Calculated properties

Calculations on Sr2Zn3InGa4 (P-4m2, tetragonal) with DFT-r2SCAN yield a quadrupole coupling size (In) of 130 MHz and a highest NQR line (In) of 21.6 MHz.

With DFT-r2SCAN, we obtain for La2CoPd3As4 (P-4m2) a quadrupole coupling size (Co) of 38.3 MHz and a highest NQR line (Co) of 8.20 MHz.

With DFT-r2SCAN, we obtain for La2GaAlO6 (C2/m, monoclinic) a quadrupole coupling size (Ga) of 1.30 MHz, a highest NQR line (Ga) of 0.719 MHz, a field gradient Vzz (Al) of -0.104 ×10²¹ V/m², a field gradient's asymmetry (Al) of 0.49, a quadrupole coupling size (Al) of 0.370 MHz and a highest NQR line (Al) of 0.106 MHz.

With DFT-r2SCAN, we obtain for CaZn2F6 (P-31m) a quadrupole coupling size (Zn) of 3.20 MHz, a highest NQR line (Zn) of 0.961 MHz, a field gradient Vzz (F) of -6.10 ×10²¹ V/m² and a field gradient's asymmetry (F) of 0.10.